- Tc₅Si₃(101̄1) (P6₃/mcm): r2SCAN surface energy 2.43 J/m2
- Mn3TaO8 (C2/m): HSE06 formation energy -2.03 eV/atom
- Nd2BiTe4 (Imma), (101) surface: r2SCAN+rVV10 surface energy 0.45 J/m2
- Sn₂ZrO₆ (Cmmm), temperature: 300: r2SCAN lattice thermal conductivity in its best direction at 300 K by the Boltzmann equation in r2SCAN 37.56 W/(m K), mean lattice thermal conductivity with one isotope of each element at 300 K by the Boltzmann equation in r2SCAN 28.46 W/(m K), share of the heat-carrying phonons' scattering that is by four-phonon collisions at 300 K by the Boltzmann equation in r2SCAN 4.0 %, free path beyond which half of the heat is carried at 300 K by the Boltzmann equation in r2SCAN 65.6 nm, lattice thermal conductivity along a at 300 K by the Boltzmann equation in r2SCAN 22.95 W/(m K), lattice thermal conductivity along b at 300 K by the Boltzmann equation in r2SCAN 22.27 W/(m K)
- Zr₂ScN₃ (P6₃/mmc): r2SCAN+rVV10 width of the hyperbolic range of photon energy 0.00 eV, chroma C* 45, lightness L* 79, redness a* 1, yellowness b* 45, least plasma energy over polarisations 4.39 eV
- HfTi2GeO8 (C2): PBE0 band gap by PBE0 5.23 eV
- WTaHfB₄ (Imm2): a learned potential, harmonic, on a structure that the potential relaxed and DFT didn't lowest optical phonon at Γ (negative if imaginary) by a learned potential 145 cm⁻¹, highest phonon at Γ without the LO shift by a learned potential 704 cm⁻¹, lowest phonon among the waves that double the cell (negative if imaginary) by a learned potential 92 cm⁻¹, most imaginary phonon (negative, or 0 if there is none) by a learned potential 0 cm⁻¹, top of the phonon spectrum by a learned potential 740 cm⁻¹, mean phonon frequency by a learned potential 414 cm⁻¹
- Ga₂ZnSiN₄ (I4̄), temperature: 600, bands: hse06, doping: 21: Boltzmann transport with scattering in proportion to the density of states (r2SCAN's bands fitted to HSE06's, with spin-orbit coupling) Seebeck coefficient with 10²¹ holes per cm³ at 600 K, with scattering in proportion to the density of states 122 μV/K